Simulation summary

trigonal Hf4ZrSSe9 (P3m1) by rVV10 → hole conductivity effective mass (directional harmonic mean) 0.314 m_e
orthorhombic LiO3 (Imm2), +1.2% shear deformation between [010] and [100] by MS2 → calculated bandgap energy 0.0 eV
orthorhombic GeTiO3 (Amm2) by LDA → hole conductivity effective mass (directional harmonic mean) 0.688 m_e
tetragonal Mg3BN3 (P4/mmm), (001) biaxial strain, ε = -1% by MACE-MPA-0 (machine-learned potential) → elastic strain energy 1.375 meV atom⁻¹, half-trace of the in-plane stress tensor (compression negative) -2.059 GPa
tetragonal Zr6RuRh (I4/mmm) by r2SCAN+rVV10 → V/N 20 Å3/atom
trigonal W2Mo2CrN5 (P3m1), under uniaxial strain of +1.5% in the [0001] direction by LDA → calculated bandgap energy 0.0 eV
monoclinic MgHg3SeSTe2 (Cm) by MACE-MPA-0 (machine-learned potential) → E_form -0.4 eV atom⁻¹
tetragonal MgWO4 (I4_1/a) by r2SCAN (remark: doubtful) → hole conductivity effective mass (directional harmonic mean) 1.866 m_e